With DFT (LDA), we obtain for monoclinic Hf₃Nb₄N₇ (No. 12) (remark: doubtful: it includes the strain energy of another functional's geometry) a formation energy from the elements of -1.7 eV/atom.
Calculations on monoclinic Si₂H₇NS (No. 9) with B1WC yield a computed energy band gap of 4.0 eV.
Calculations on orthorhombic Bi₃Sb₂Se (No. 71) with PET-OMAD-S (machine-learned potential) yield a bulk modulus of 57 GPa.
With DFT-r2SCAN, we obtain for trigonal TaMoN₂ (No. 164) a formation energy from the elements of -0.8 eV/atom.
Calculations on tetragonal W₂FePt₉ (No. 123) with DFT-PBEsol yield a second-order elastic constant C13 of 237.4 GPa, a second-order elastic constant C33 of 368.4 GPa, a second-order elastic constant C44 of 132.0 GPa, a max. atomic spin moment ms of 3.205 μB, a νH of 0.338 and a speed of sound (longitudinal, polycrystalline) of 4.557 km s⁻¹.
Calculations on Ta3Ti2W3 (Immm) (+0.8% uniaxial strain along [001]) with HISS yield a computed energy band gap of 0.0 eV.
With DFT-PBEsol, we obtain for rhombohedral ZrMoCN (No. 160) an electronic density of states near the Fermi level (within about 0.2 eV) of 0.368 states/eV per atom and an average vF of 5.053 10⁵ m/s.
With DFT-r2SCAN, we obtain for orthorhombic Sc₂MnTeO₈ (No. 65) (spins antiparallel between neighbouring (001) planes) a max. atomic spin moment ms of 2.871 μB, a median energy of optical excitations of 6.457 eV and a total energy relative to the ferromagnetically initialized calculation of -0.36 meV per Mn atom.
Calculations on hexagonal BaNiO₃ (No. 186) ((0001) biaxial strain, ε = +1.5%) with PET-MAD-S 1.6 (machine-learned potential) (remark: doubtful) yield a strain energy Es of 3.946 meV atom⁻¹ and a mean in-plane stress σ∥ (positive = tensile) of 3.068 GPa.
With DFT-r2SCAN, we obtain for tetragonal CaZrPb₂O₆ (No. 99) a computed Eg (direct) of 2.059 eV.
Calculations on orthorhombic CH₃Cl₃Sn (No. 62) (at 4 GPa) with rVV10 yield an electron effective mass of 0.63 m_0.
With DFT-PBEsol, we obtain for trigonal NaLi₂AcBi₂ (No. 164) (remark: doubtful) an orientationally averaged electronic relative permittivity εr,∞ of 16.27 and a directionally averaged long-wavelength refractive index of 4.033.
With DFT-r2SCAN, we obtain for monoclinic RbIn₂GaI₄ (No. 10) a mean atomic volume of 43 A^3/atom.
With HSE06+D3(BJ), we obtain for C6H14N2Te10 (P-1) a computed Eg (direct) of 1.850 eV, a VRH shear modulus G of 8.98 GPa, a VRH Young's modulus of 22.59 GPa and a νH of 0.258.
With DFT-PBEsol, we obtain for monoclinic PbSn₄HgSe₆ (No. 10) ((010) biaxial strain, ε = +2%) a mean atomic volume of 27 A^3/atom.
Calculations on hexagonal CmCl₃ (No. 176) with DFT-PBEsol yield a total magnetic moment per atom of 1.8 μB per atom.
Calculations on trigonal NiTl₂F₆ (No. 164) with LAK yield a computed Eg (direct) of 1.323 eV.
Calculations on tetragonal Gd₂CrO₆ (No. 121) with DFT-HSE06 yield a total magnetic moment per atom of 1.6 μB per atom.
Calculations on tetragonal CrRhPd₆ (No. 123) ((110) biaxial strain, ε = -3%) with DFT-PBEsol (remark: doubtful) yield an electronic density of states near the Fermi level (within about 0.4 eV) of 1.423 states/eV per atom, a max. atomic spin moment ms of 2.645 μB, a strain energy Es of 19.19 meV atom⁻¹ and a mean in-plane stress σ∥ (positive = tensile) of -7.819 GPa.
Calculations on trigonal Li₃ScAs₂ (No. 164) with SevenNet-l3i5 (machine-learned potential) yield a second-order elastic constant C44 of 34.96 GPa, a νH of 0.257, a speed of sound (longitudinal, polycrystalline) of 5.259 km s⁻¹, a transverse acoustic velocity vT in polycrystalline form of 3.010 km s⁻¹ and an elastic Debye temperature θD of 391.8 K.
Calculations on PuCd3 (Pm-3m) with DFT-PBEsol (remark: not the ground state) yield a crystallographic density Dx of 10.04 g/cm³, an avg. NN distance rNN of 3.239 Å, a length of lattice vector a of 4.581 Å and a mean Cd-site bond distance (CN = 12) of 3.239 Å.
Calculations on hexagonal TlGaSeTe (No. 187) ((0001) biaxial strain, ε = -3%) with r²SCAN+D3(BJ) yield a length of lattice vector a of 3.947 Å, a lattice constant c of 17.37 Å, a crystallographic density Dx of 6.809 g/cm³, an avg. NN distance rNN of 2.662 Å, a minimum first-shell distance around Ga of 2.438 Å and a maximum distance from Ga to its first-shell neighbors of 2.517 Å.
With DFT-r2SCAN, we obtain for tetragonal Sc₅Co₄Pd (No. 123) ((001) biaxial strain, ε = -2%) a mean atomic volume of 15 A^3/atom.
With r²SCANh, we obtain for monoclinic Zr₂SnSSe₅ (No. 8) ((001) biaxial strain, ε = -0.8%) a computed Eg (direct) of 1.123 eV.